Calculated properties

Calculations on Mg₆SeSTe₄ [P3, no. 143] with SevenNet-l3i5 (machine-learned potential) yield an enthalpy of formation of -1.0 eV/atom.

Calculations on SiO₂ [P1, no. 1] with MS2 (remark: doubtful: it includes the strain energy of another functional's geometry) yield an enthalpy of formation of -2.9 eV/atom. When SiO2 (phase not stated) is measured, the formation enthalpy is -910.9 kJ/mol (298 K).

Calculations on a two-dimensional structure of ordered Al₀.₆₂₅Ga₀.₃₇₅Te₀.₅Se₀.₅ (-0.8% biaxial strain in its plane) with PBE (remark: doubtful) yield an IP of 4.9 eV.

Calculations on ordered W₀.₇₅Mo₀.₂₅S₂ [P6̄m2, no. 187] with GFN1-xTB (tight binding) (remark: doubtful: it relaxed to a cell whose proportions differ from the given one's by over 8%) yield a c33 of 84.77 GPa and a c44 of 11.04 GPa.

With MACE-MPA-0 (machine-learned potential), we obtain for ordered HTa₀.₅Nb₀.₅O₃ [R3̄, no. 148] a min. optical phonon freq. at Γ (imag. as negative) of -1338 cm⁻¹.

Calculations on W₃MnCo₄P₄ [Pm, no. 6] with MACE-MPA-0 (machine-learned potential) yield a min. optical phonon freq. at Γ (imag. as negative) of 93.10 cm⁻¹.

Calculations on a two-dimensional structure of ZrPtS₂Se₂ (+4.5% uniaxial strain along a shortest lattice vector, other dimensions held) with r2SCAN (remark: doubtful) yield a conduction band minimum below the vacuum level of 5.3 eV.

With PET-OMat-S (machine-learned potential), we obtain for a two-dimensional structure of ordered InTe₀.₅Se₀.₅ (remark: without LO-TO splitting) a highest phonon wavenumber at q = 0 (without LO–TO splitting) of 202 cm⁻¹.